DFT results

PBE+U run on Co2Nb2O7 in C2/c, monoclinic finished: energy of formation = -2.38 eV/atom
r2SCAN+D3(BJ) run on NbW3S2Se6 in P3m1, trigonal finished: energy of formation = -0.77 eV/atom